DFT results

formula & space group & case & functional & remark & result \\
\hline
Ni₅Ga₃ & Cmmm & after r2SCAN structural relaxation, unit cell with c < a < b & r2SCAN & - & ρ₀λ product along a (constant mean free path approximation) 11.1 ×10⁻¹⁶ Ω m²; (ρ₀λ)_b, constant mean free path 16.5 ×10⁻¹⁶ Ω m²; resistivity–mean free path product for transport along c, constant-λ approximation 12.5 ×10⁻¹⁶ Ω m²; product of bulk resistivity and electron mean free path ρ_0λ (constant λ, conductivity averaged over directions) 13.0 ×10⁻¹⁶ Ω m² \\
WNiP & P-62m & r2SCAN structure & LAK + Boltzmann transport with a constant mean free path & not checked against measurements & orbital MR (B ⊥ I, Bλ = 100 T nm, three-axis average) 0.86 %; orbital MR (B ⊥ I, Bλ = 1000 T nm, three-axis average) 28 %; orbital contribution to the longitudinal magnetoresistance at Bλ = 100 T nm, averaged over x, y and z 0.30 %; orbital contribution to the longitudinal magnetoresistance at Bλ = 1000 T nm, averaged over x, y and z 7.6 % \\
MoCl₄* → MoCl₃* + Cl* on Mo(110) precovered with 5.3 H/nm² & - & surface cell area 1.12 nm² & r2SCAN+rVV10//rev-vdW-DF2 & the same calculation in rev-vdW-DF2 missed its lab check on clean surfaces' barriers; it may split as it lands; the barrier may be too low, as DFT didn't follow the whole path & barrier height from the adsorbed reactant to the transition state 0.30 eV \\
wurtzite GaN & P6₃mc & Ga-site vacancy next to Sn replacing Ga, charge -1, spin 1/2, about C1 symmetry, nucleus: Ga with 4 N at 1.92 to 1.96 Å, 1.92 Å from the atom with the most spin, the higher in isotropic coupling's size of 2 such & PBEsol on HSE06 geometries & - & ⁶⁹Ga nuclear quadrupole coupling eQV_zz/h 11.7 MHz; net spin within the atom's Voronoi cell -0.001 electrons \\
reaction Pt(MeCp)(CH3)3(g) + 1/3 Si3H8(g) → PtSi(s) + cyclo[C(CH2)CHCHCHCH](g) + 3/2 C2H4(g) + 10/3 H2(g) & - & - & RPBE//rev-vdW-DF2 & this method missed its lab check, putting depositions too far uphill & reaction energy from total electronic energies -0.02 eV; ΔG at 200 °C with each gas at 1 bar -3.14 eV; ΔG at 300 °C with each gas at 1 bar -3.68 eV; ΔG at 400 °C with each gas at 1 bar -4.22 eV \\
hydroxylated α-cristobalite SiO₂(101) (4.9 OH/nm², single silanols) & - & etch step (*O)2Si(OH)2 + H2O(g) → (*O)Si(OH)3 + *OH (H2O breaking the Si-O back bond; once the site has reacted with 1 H2O), 1.63 nm² surface cell & HSE06-D3(BJ)//r2SCAN+rVV10 with a CCSD(T) cluster correction & r2SCAN+rVV10 missed its lab check on barriers; a higher saddle may lie on the way & activation energy E_a with respect to the adsorbed reactant state 1.62 eV; E_TS (relative to separated reactants) 0.90 eV; E_a (reverse) 1.02 eV \\
Ru₃Al₂B₂ & Cmmm & after r2SCAN structural relaxation, unit cell with c < a < b & PBEsol + Boltzmann transport with a constant relaxation time & the same calculation in r2SCAN missed its lab check on Hall coefficients for a constant mean free path & ordinary R_H at 295 K (H ∥ a, low-field limit, negative if electron-like) 1.18 ×10⁻¹⁰ m³/C; low-field Hall coefficient R_0 for H ∥ b at T = 295 K 1.95 ×10⁻¹⁰ m³/C; ordinary Hall resistivity per unit field ρ_H/B at 295 K for weak B along c (negative for electron-like conduction) 3.73 ×10⁻¹⁰ m³/C; ordinary Hall effect (OHE) coefficient averaged over orientations at 295 K (weak field, negative for electrons) 2.28 ×10⁻¹⁰ m³/C \\
CuAu-ordered GaAlAs2 & P-4m2 & Pb on Ga's site, an ordered alloy & HSE06 & spin-orbit coupling matters here, and is left out; this method missed its lab check & trap level E_t − E_v (+/0) 1.36 eV; trap depth E_c − E_t (+/0) 0.48 eV; trap level E_t − E_v (0/−) 1.68 eV; trap depth E_c − E_t (0/−) 0.17 eV \\
W(110) (clean surface) & - & reaction Mo(CO)6 → Mo(CO)5* + CO* at a full inhibitor layer of butyltrihydroxysilane (bound by Si(nBu)(OH)3 → SiC4H11O3* + ½ H2; 5.4 per nm²), supercell area 1.48 nm², p_gas = 10 Pa & transition-state theory on rev-vdW-DF2//r2SCAN+rVV10 & not checked against measurements; a structure isn't fully relaxed; from a constrained structure, not a true saddle; the inhibitors move aside, over an unknown barrier; with estimated vibrations & log10 of the surface reaction rate constant relative to the adsorbed state, k in s⁻¹, T = 250 °C -69.9 \\
β-Si₃N₄ & P6₃/m & H in an interstitial position next to C replacing Si, charge 0, spin 1/2, about Cs symmetry, nucleus: Si with 4 N at 1.72 to 1.77 Å, 2.72 Å from the atom with the most spin, mean of 2 alike & PBEsol on HSE06 geometries & this charge is never the stable one & net spin within the atom's Voronoi cell 0.011 electrons \\
gas-phase reaction CaCp2 + H2O → CaCp(OH) + CpH & - & - & transition-state theory on r2SCAN-D4//PBE0-D3(BJ) & not checked against measurements; the saddle lies below the separated products; the barrier from the reactants' complex may be much higher & base-10 logarithm of the per-molecule reaction rate in s⁻¹ at 200 °C and p(co-reactant) = 100 Pa 1.2; base-10 logarithm of the per-molecule reaction rate in s⁻¹ at 300 °C and p(co-reactant) = 100 Pa 2.4; base-10 logarithm of the per-molecule reaction rate in s⁻¹ at 400 °C and p(co-reactant) = 100 Pa 2.9 \\
SiCl₃F_ad → SiCl₂F_ad + Cl_ad on RhSi(011) (MnP-type, Si-terminated, axes b < a < c) & - & - & rev-vdW-DF2 & not checked against measurements & ΔE_rxn (species adsorbed separately) -1.30 eV \\